First-principles data

1. a free-standing (111) film of 5 cation layers cut from non-polar orthorhombic (Pbcn) ZrO2, indexed on a 5.0 × 5.6 × 5.2 Å cell, bare: r²SCAN+rVV10 (remark: not checked against measurements; the Pbcn crystal isn't quite a minimum; it may have no barrier to the lower form; only metastable) surface stress along the cell's 7.22 Å edge (positive if tensile) 2.13 N/m, surface stress perpendicular to the cell's 7.22 Å edge (positive if tensile) 1.67 N/m, magnitude of the shear surface stress along the cell's 7.22 Å edge 0.34 N/m